With PBEsol ΔSCF on r2SCAN+rVV10 geometries, we obtain for a C atom (in C11H24HfN3; bonded to 3 H and N; C-N 1.46 Å; one of 4 alike) of reacted HfCp(NMe2)3 (turned into C11H24HfN3 (with H from the slab, on Hf and O)) on surface-hydroxylated m-HfO2(001) (7.6 OH_br/nm²) (surface coverage 0.95 nm⁻²) (remark: not checked against measurements; other products may be lower) a C 1s core-level shift relative to C bonded to 3 H and one N in gas-phase CpHf(NMe2)3 of 0.16 eV.
Calculations on a C atom (in a molecule with no bond to the surface; bonded to 3 H and Si; one of 3 alike) of intact adsorbed SiMe3(OMe) on silanol-terminated SiO2 (α-cristobalite, (101) face) with 4.9 single ≡Si–OH sites per nm² (surface coverage 0.61 nm⁻²) with HSE06 ΔSCF on r2SCAN+rVV10 geometries (remark: not checked against measurements) yield a carbon 1s core-level binding-energy shift relative to C bonded to 3 H and Si in gaseous Si(CH3)3OCH3 of -0.04 eV.